First-principles data

We ran SevenNet-l3i5 (machine-learned potential) on ScIn2AlO6 (R3) and found that its enthalpy of formation is -2.37 eV atom⁻¹.
As measured, ZnS (phase not stated) has an ionisation energy of 7.6 eV. When the (10-10) face of wurtzite ZnS (6.6 Å thick layer) is calculated with PBE+D3, the ionization potential is 5.92 eV.
When ReRu3 (P63/mmc) is calculated with SevenNet-0 (machine-learned potential), the enthalpy of formation is -0.10 eV atom⁻¹.
When a neutral O vacancy (site 5 of 8) in SiO2 (P1) (in the oxygen-rich limit, using a cell of 24 atoms) is calculated with MACE-MPA-0 (machine-learned potential), the formation energy E_f is 6.20 eV.